compound	system	theory	remark	result
a-InGaO (In:Ga = 2:1)	Ga atom (bonded to 5 O; 4.00 Å from the defect) at an O vacancy (charge +2; the missing O was bonded to 2 In and 1 Ga; nearest metals In at 2.2 Å, In at 2.2 Å, Ga at 2.9 Å, In at 3.1 Å and Ga at 3.2 Å)	LAK on r2SCAN geometries	such values missed their lab check; a learned potential made the glass	⁷¹Ga quadrupolar coupling constant C_Q -20.7 MHz
a-Ga₂O₃	Ga atom (neighbours O at 1.83, 1.94, 2.03 and 2.06 Å; H at 1.62 Å; nearest metal Ga at 3.06 Å; 1.62 Å from the defect) at an O vacancy holding two H (charge 0; as two H on metals; the missing O was bonded to 3 Ga; nearest metals Ga at 1.6 Å, Ga at 2.0 Å, Ga at 2.1 Å, Ga at 3.0 Å and Ga at 3.6 Å)	LAK on r2SCAN geometries	such values missed their lab check; a learned potential made the glass	⁷¹Ga quadrupolar coupling constant C_Q -35.2 MHz; EFG asymmetry parameter η 0.31
amorphous In-Ga-Zn oxide (In:Ga:Zn = 2:3:1)	Ga atom (bonded to 4 O; 3.96 Å from the defect) at an O vacancy holding one H (charge +1; as H on metal; the missing O was bonded to 1 In, 2 Ga and 1 Zn; nearest metals Ga at 1.8 Å, Zn at 2.2 Å, In at 2.4 Å, Ga at 3.1 Å and Zn at 3.5 Å)	LAK on r2SCAN geometries	such values missed their lab check; a learned potential made the glass; includes a lasting rearrangement of the glass; the sign means little, as η is near 1	⁷¹Ga quadrupolar coupling constant C_Q 20.0 MHz
amorphous Ga-Zn oxide (Ga:Zn = 5:1)	Ga atom (bonded to 4 O; 3.12 Å from the defect) at an O vacancy with one H 2.9 Å away (charge -1; as H on metal; the missing O was bonded to 3 Ga; the metals nearest to the vacant site are Ga at 1.5 Å, Ga at 1.6 Å, Ga at 2.1 Å, Ga at 3.1 Å and Ga at 3.5 Å)	HSE06 on r2SCAN geometries	such values missed their lab check; a learned potential made the glass; metals trap two of the electrons	⁷¹Ga quadrupolar coupling constant C_Q -24.9 MHz
a-InGaO (In:Ga = 1:5)	Ga atom (bonded to 4 O; 3.67 Å from the defect) at interstitial H (charge -1; as a hydroxyl; nearest metals Ga at 2.4 Å, Ga at 2.7 Å, In at 2.7 Å, Ga at 2.8 Å and In at 3.2 Å)	r²SCAN	such values missed their lab check; a learned potential made the glass; it may ionize in a larger cell; metals trap two of the electrons, and in HSE06 such forms are almost never as stable as charge +1	⁷¹Ga quadrupolar coupling constant C_Q 32.4 MHz; EFG asymmetry parameter η 0.56
amorphous mixed oxide of indium, gallium and zinc in the atomic proportions 1:3:2	Ga atom (with a share of the trapped electrons; neighbours O at 1.90, 1.91 and 1.96 Å; nearest metal Zn at 2.43 Å; 1.75 Å from the defect) at an O vacancy with one H 3.9 Å away (charge -1; as H on metal; the missing O was bonded to 2 Ga and 1 Zn; the metals nearest to the vacant site are Zn at 1.2 Å, Ga at 1.8 Å, Ga at 2.2 Å, Zn at 3.1 Å and Zn at 3.6 Å)	r²SCAN	such values missed their lab check; a learned potential made the glass; metals trap two of the electrons, and in HSE06 such forms are almost never as stable as charge +1; includes a lasting rearrangement of the glass	⁷¹Ga quadrupolar coupling constant C_Q -29.6 MHz; EFG asymmetry parameter η 0.46
a-GaZnO (Ga:Zn = 2:1)	Ga atom (with a share of the trapped electrons; neighbours O at 1.93, 1.94 and 1.96 Å; nearest metal Ga at 2.58 Å; 3.93 Å from the defect) at interstitial H (charge -1; as a hydroxyl; nearest metals Ga at 2.5 Å, Zn at 2.5 Å, Zn at 2.5 Å, Ga at 3.0 Å and Ga at 3.0 Å)	HSE06 on r2SCAN geometries	such values missed their lab check; a learned potential made the glass; metals trap two of the electrons; includes a lasting rearrangement of the glass	⁷¹Ga quadrupolar coupling constant C_Q -28.6 MHz; EFG asymmetry parameter η 0.30
amorphous mixed oxide of indium, gallium and zinc in the atomic proportions 1:4:1	Ga atom (bonded to 5 O; 2.33 Å from the defect) at interstitial H (charge -1; as a hydroxyl; nearest metals Zn at 2.3 Å, Ga at 2.3 Å, In at 2.5 Å, Ga at 2.8 Å and Ga at 3.0 Å)	LAK on r2SCAN geometries	such values missed their lab check; a learned potential made the glass; metals trap two of the electrons, and in HSE06 such forms are almost never as stable as charge +1	⁷¹Ga quadrupolar coupling constant C_Q 23.0 MHz
amorphous In-Ga-Zn oxide (In:Ga:Zn = 1:3:6)	Ga atom (bonded to 4 O; 2.87 Å from the defect) at an O vacancy holding one H (charge +1; as H on metal; the missing O was bonded to 1 Ga and 3 Zn; nearest metals Zn at 1.7 Å, Zn at 2.1 Å, Ga at 2.7 Å, Zn at 2.7 Å and Ga at 3.5 Å)	r²SCAN	such values missed their lab check; a learned potential made the glass	⁷¹Ga quadrupolar coupling constant C_Q 12.9 MHz; EFG asymmetry parameter η 0.35
a-InGaO (In:Ga = 1:2)	Ga atom (bonded to 5 O; 3.33 Å from the defect) at interstitial H (charge +1; as a hydroxyl; nearest metals Ga at 2.4 Å, Ga at 2.5 Å, In at 3.0 Å, Ga at 3.2 Å and Ga at 3.3 Å)	r²SCAN	such values missed their lab check; a learned potential made the glass; includes a lasting rearrangement of the glass	⁷¹Ga quadrupolar coupling constant C_Q 16.8 MHz; EFG asymmetry parameter η 0.57
a-InGaZnO₄ at a low density of 5.24 g/cm³	Ga atom (bonded to 4 O; to 5 O without the defect; 1.95 Å from the defect) at an O vacancy (charge +2; the missing O was bonded to 1 In and 2 Ga; nearest metals Ga at 2.0 Å, In at 2.6 Å, Zn at 2.8 Å, Ga at 2.8 Å and Ga at 3.2 Å)	r²SCAN	such values missed their lab check; a learned potential made the glass; includes a lasting rearrangement of the glass	⁷¹Ga quadrupolar coupling constant C_Q 8.9 MHz; EFG asymmetry parameter η 0.55
a-GaZnO (Ga:Zn = 1:1)	Ga atom (bonded to 4 O; 2.98 Å from the defect) at an O vacancy (charge +2; the missing O was bonded to 2 Ga and 1 Zn; nearest metals Zn at 1.8 Å, Ga at 2.0 Å, Ga at 2.4 Å, Ga at 3.0 Å and Zn at 3.2 Å)	r²SCAN	such values missed their lab check; a learned potential made the glass	⁷¹Ga quadrupolar coupling constant C_Q 16.8 MHz; EFG asymmetry parameter η 0.76
a-InGaO (In:Ga = 3:1)	Ga atom (bonded to 4 O; 3.90 Å from the defect) at an O vacancy holding two H (charge +2; as one H on metal and a hydroxyl; the missing O was bonded to 3 In and 1 Ga; nearest metals In at 2.1 Å, Ga at 2.2 Å, In at 2.2 Å, In at 2.5 Å and In at 3.4 Å)	r²SCAN	such values missed their lab check; a learned potential made the glass	⁷¹Ga quadrupolar coupling constant C_Q -15.7 MHz; EFG asymmetry parameter η 0.81
a-GaZnO (Ga:Zn = 1:5)	Ga atom (bonded to 4 O; 3.44 Å from the defect) at interstitial H (charge -1; as H on metal; nearest metals Zn at 1.6 Å, Zn at 1.7 Å, Zn at 2.8 Å, Zn at 3.1 Å and Zn at 3.2 Å)	r²SCAN	such values missed their lab check; a learned potential made the glass; usually not the lowest form at this charge; includes a lasting rearrangement of the glass	⁷¹Ga quadrupolar coupling constant C_Q -17.0 MHz; EFG asymmetry parameter η 0.82
amorphous mixed oxide of indium, gallium and zinc in the atomic proportions 1:2:1	Ga atom (bonded to 4 O; 2.38 Å from the defect) at an O vacancy holding two H (charge +2; as one H on metal and a hydroxyl; the missing O was bonded to 2 Ga and 1 Zn; nearest metals Ga at 1.7 Å, Zn at 2.1 Å, Ga at 2.9 Å, Ga at 3.1 Å and Zn at 3.3 Å)	HSE06 on r2SCAN geometries	such values missed their lab check; a learned potential made the glass; includes a lasting rearrangement of the glass	⁷¹Ga quadrupolar coupling constant C_Q -15.8 MHz
amorphous mixed oxide of indium, gallium and zinc in the atomic proportions 1:1:4	Ga atom (bonded to 4 O; 3.94 Å from the defect) at interstitial H (charge -1; as a hydroxyl; nearest metals Zn at 2.5 Å, In at 2.6 Å, Zn at 2.9 Å, In at 2.9 Å and Zn at 3.4 Å)	HSE06 on r2SCAN geometries	such values missed their lab check; a learned potential made the glass; metals trap two of the electrons, and in HSE06 such forms are almost never as stable as charge +1; includes a lasting rearrangement of the glass	⁷¹Ga quadrupolar coupling constant C_Q -13.3 MHz
amorphous Ga-Zn oxide (Ga:Zn = 1:2)	Ga atom (bonded to 4 O; 2.49 Å from the defect) at interstitial H (charge -1; as a hydroxyl; nearest metals Zn at 2.5 Å, Ga at 2.5 Å, Zn at 2.6 Å, Zn at 2.7 Å and Zn at 3.0 Å)	LAK on r2SCAN geometries	such values missed their lab check; a learned potential made the glass; metals trap two of the electrons, and in HSE06 such forms are almost never as stable as charge +1; includes a lasting rearrangement of the glass	⁷¹Ga quadrupolar coupling constant C_Q 21.8 MHz